{"compound": "Ge (germanium)", "system": "cadmium substitutional, at the measured lattice, charge 0, spin 1, about C3v symmetry, nucleus: Ge with 4 Ge at 2.44 to 2.46 Å, 2.44 Å from the atom with the most spin, mean of 6 alike", "method": "r²SCAN on HSE06 geometries", "remark": "probably depends on the cell's size; sensitive to the k-mesh; the isotropic part lacks core polarization", "isotropic ⁷³Ge hyperfine constant [MHz]": -1.03, "uniaxial part (A∥ − A_iso)/2 of the Ge-73 hyperfine tensor [MHz]": -0.88}
{"compound": "argutite (germanium(IV) oxide)", "system": "nickel atom occupying a germanium lattice site, charge -2, spin 1, about D2h symmetry, nucleus: Ge with 6 O at 1.81 to 1.96 Å, 3.39 Å from the atom with the most spin, mean of 4 alike", "method": "DD-PBE0 on HSE06 geometries", "remark": "the isotropic part lacks core polarization", "isotropic ⁷³Ge hyperfine constant [MHz]": -1.04, "uniaxial part (A∥ − A_iso)/2 of the Ge-73 hyperfine tensor [MHz]": -0.09}